Simulation summary

SrMo2Si2C [P4/mmm]
functional: GGA-PBEsol
formation energy: -0.34 eV per atom